DFT (r2SCAN) run on Hf2TeO6 (C2/c, no. 15) finished: ion-clamped dielectric constant (r²SCAN) = 4.95